crystal; space group; case; theory; remark; result; experimental value
CNb; F-43m; -; DFT-PBE; -; "unit-cell edge length a 4.829 Å; ρ 6.187 g/cc; mean nearest-neighbour distance 2.091 Å; minimum nearest-neighbour distance 2.091 Å"; CNb (cubic, Fm-3m): density = 7.82 g/cm³ (298 K)
(100)-oriented GeNiPdSi surface; Pmn21; film thickness 5.2 Å; DFT-r2SCAN; doubtful: it includes the strain energy of another functional's geometry; surface energy per unit area 1.35 J/m2; -
(100)-oriented Co2FeP2W surface; Pmn21; film thickness 3.6 Å; DFT-PBEsol; -; "density of states within about 0.2 eV of the Fermi energy 1.011 states/eV per atom; spin polarisation in the vicinity of the Fermi level -32.32 %; highest spin moment of any atom 2.081 μ_B"; -
In2AlGaSe2Te2; -; sheet; PW91; doubtful; CBM depth below vacuum 4.60 eV; -